Computed values

| formula | space group | functional | remark | mixing energy relative to W₂SnS₄Se₂ and W₂SnTe₄Se₂ in the Cm structure [meV/atom] |
|---|---|---|---|---|
| W₄Sn₂Te₇SSe₄ | P1 | rev-vdW-DF2 | doubtful: the cell and its end members may not have kept one structure | 12.41 |